Calculated properties

La-Pd-Ga-Al compound LaPdGa2Al4 (P4/mmm, No. 123) by PBEsol (remark: doubtful) -> density of states within about 0.4 eV of the Fermi level 0.224 states/eV per atom